DFT results

free-standing HfO2 slab (parent phase: monoclinic P21/c, orientation: (001), cation layers: 6), O → 2 F substitution, 1 per 26 Å² on each side; r2SCAN+rVV10 (remark: not checked against measurements); spacing between cation layers 1 and 2 (counted from the surface, mean of both faces) 2.577 Å; spacing between cation layers 2 and 3 (counted from the surface, mean of both faces) 2.595 Å; spacing between cation layers 3 and 4 (counted from the surface, mean of both faces) 2.592 Å
a free-standing (110) film of 6 cation layers cut from tetragonal (P42/nmc) ZrO2, indexed on a 3.6 × 3.6 × 5.2 Å cell, 2×1 cell, bare, held to its symmetry; r2SCAN+rVV10 (remark: not checked against measurements; keeps its phase only while its symmetry is held); spacing between cation layers 1 and 2 (counted from the surface, mean of both faces) 2.463 Å; spacing between cation layers 2 and 3 (counted from the surface, mean of both faces) 2.598 Å; spacing between cation layers 3 and 4 (counted from the surface, mean of both faces) 2.538 Å